First-principles data

At the revPBE level, Ta3In intermetallic (#225) shows a near-Fermi-level density of states (DOS, window half-width ≈ 0.4 eV) of 0.784 states/eV per atom.

At the PBE+U level, a neutral N monovacancy (VN) in molybdenum nitride (MoN) (#194) (32-atom cell) shows a near-Fermi-level density of states (DOS, window half-width ≈ 0.4 eV) of 0.408 states/eV per atom.

At the PBE level, a neutral O monovacancy (VO) in infinite-layer CaCuO2 (32-atom cell) shows a near-Fermi-level density of states (DOS, window half-width ≈ 0.4 eV) of 0.170 states/eV per atom.

At the PBEsol level, Cd substituting for Hg in potarite (PdHg) (P4/mmm) (1 in 16) shows a near-Fermi-level density of states (DOS, window half-width ≈ 0.4 eV) of 0.296 states/eV per atom.

According to AM05, MnNiP (P-62m) has a near-Fermi-level density of states (DOS, window half-width ≈ 0.4 eV) of 0.663 states/eV per atom, a degree of spin polarisation around E_F of -47.20 % and a max. atomic spin moment m_s of 2.232 μ_B.

At the PBEsol level, As at the Te position (AsTe) (next to 3 Au and 1 In) in gold indium telluride (AuInTe2) (#160) (1 in 14) (remark: doubtful) shows a near-Fermi-level density of states (DOS, window half-width ≈ 0.4 eV) of 0.190 states/eV per atom.

According to r²SCAN+rVV10, PtBiTe (P213) has a near-Fermi-level density of states (DOS, window half-width ≈ 0.4 eV) of 0.435 states/eV per atom.

At the r2SCAN level, Zr3MoC4 (R-3m) shows a near-Fermi-level density of states (DOS, window half-width ≈ 0.4 eV) of 0.239 states/eV per atom.